Computed values

formula & space group & case & method & a-axis lattice constant [Å] & b-axis lattice constant [Å] & c-axis lattice parameter [Å] & density [g cm⁻³] & average nearest-neighbor distance [Å] & minimum first-shell distance around Pd [Å] \\
\hline
Fe-Pt-Pd-Ni compound Fe$_{2}$Pt$_{2}$PdNi$_{2}$ & No. 12 & [001] axis strained uniaxially by -0.5% & PBEsol & 8.196 & 3.744 & 5.881 & 13.51 & 2.554 & 2.601 \\